crystal; symmetry; method; remark; result
Sc6InN7; R-3, no. 148; B3LYP; -; "theoretical largest eigenvalue gap in the neighborhood of the Fermi level 2.146 eV; theoretical HOMO-LUMO gap 2.146 eV"
PtAgBi2; P-3m1, no. 164; PET-OMAD-S (machine-learned potential); without LO-TO splitting; ω_max(Γ) 162 cm^-1
inverse spinel nickel gallium oxide; Imma, no. 74; r²SCAN; not the ground state; "a-axis lattice constant 5.782 Å; b 5.905 Å; lattice parameter c 8.248 Å"
CdHg2SeO6; P-1, no. 2; r2SCAN+rVV10; -; theoretical minimum vertical band gap 1.590 eV